Calculated properties

RuV7 (Im-3m), manganese replacing vanadium (Mn_V) (next to 8 V), substituted fraction x = 1/28 | MACE-MPA-0 (machine-learned potential) | energy of substitution -0.28 eV
chalcopyrite GaAgSe2 (I-42d), cadmium replacing silver (CdAg), substituted fraction x = 1/8 | MS1 | energy of substitution 0.29 eV
Al2BP2As (P3m1), Si substituting for As (next to 4 Al), 1 in 8 | r²SCAN | energy of substitution 2.05 eV
V6RhCo (Pm-3), Ir substituting for Co, 1 in 4 | GGA-PBEsol | energy of substitution -1.13 eV
MoHf4C3N2 (R-3m), boron replacing nitrogen (BN), substituted fraction x = 1/6 | GGA-PBEsol | energy of substitution 2.74 eV
GaIr2Ca3 (R-3c), lithium replacing gallium (LiGa), substituted fraction x = 1/4 | HSE06 | energy of substitution 1.76 eV
beta-MoMgO4, manganese replacing molybdenum (MnMo) (site 2 of 2), substituted fraction x = 1/4 | HSE06 (remark: doubtful: it includes the strain energy of another functional's geometry) | energy of substitution 5.19 eV
Co2NiAl (P4/mmm), Ga substituting for Al, 1 in 8 | r²SCAN | energy of substitution 0.57 eV
Al2ZnO4 spinel (Fd-3m), phosphorus replacing oxygen (PO), substituted fraction x = 1/16 | r²SCAN+D4 | energy of substitution 9.02 eV
Ni5TiSi (P4/mmm), silver replacing nickel (AgNi) (12-fold site), substituted fraction x = 1/20 | HSE06 | energy of substitution 1.97 eV
Zn2Cu2Ca (I4/mmm), silver replacing zinc (AgZn), substituted fraction x = 1/10 | vdW-DF | energy of substitution 0.29 eV
NbMo3Se7Te (P1), W substituting for Mo (next to 5 Se and 1 Te), 1 in 6 | mBEEF (remark: doubtful: it includes the strain energy of another functional's geometry) | energy of substitution 0.45 eV
Ag6GeSO8 (I41/amd), cadmium replacing silver (CdAg) (4-fold site), substituted fraction x = 1/12 | mBEEF (remark: doubtful: it includes the strain energy of another functional's geometry) | energy of substitution -0.98 eV
AlYGe (I4/mmm), cadmium replacing aluminum (CdAl), substituted fraction x = 1/10 | HSE06 | energy of substitution 0.30 eV
Ba2GeBi2 (C2/m), calcium replacing barium (CaBa) (10-fold site), substituted fraction x = 1/12 | WC (remark: doubtful: it includes the strain energy of another functional's geometry) | energy of substitution 0.79 eV
Sn4PbTe5 (C2/m), silver replacing tin (AgSn) (site 2 of 2), substituted fraction x = 1/12 | SCAN+rVV10 (remark: doubtful: it includes the strain energy of another functional's geometry) | energy of substitution 0.43 eV
stannite SnCdCu2S4, manganese replacing copper (MnCu), substituted fraction x = 1/8 | HSE06 (remark: doubtful: it includes the strain energy of another functional's geometry) | energy of substitution -0.06 eV
InN, silver replacing indium (AgIn), substituted fraction x = 1/18 | GGA-PBEsol | energy of substitution 4.25 eV
Cu6Pd (R-3m), zinc replacing copper (ZnCu) (site 3 of 3), substituted fraction x = 1/24 | r²SCAN+SOC (remark: doubtful: it includes the strain energy of another functional's geometry) | energy of substitution -0.43 eV
AlRhRuTi (F-43m), zinc replacing aluminum (ZnAl), substituted fraction x = 1/8 | HSE06 | energy of substitution 1.87 eV
InSbS (C2/m), tellurium replacing sulfur (TeS), substituted fraction x = 1/12 | MACE-MPA-0+D3(BJ) (machine-learned potential) | energy of substitution 0.77 eV
Nb5AlSn2 (C2/c), Zr substituting for Nb (15-fold site), 1 in 20 | HSE06 | energy of substitution -0.42 eV
PtPdCaGe2 (I-4m2), cobalt replacing palladium (CoPd), substituted fraction x = 1/5 | r²SCAN+rVV10 | energy of substitution 0.68 eV
Bi2Mg2RbCs (P4mm), gold replacing magnesium (AuMg), substituted fraction x = 1/8 | HSE06 (remark: doubtful: it includes the strain energy of another functional's geometry) | energy of substitution 1.44 eV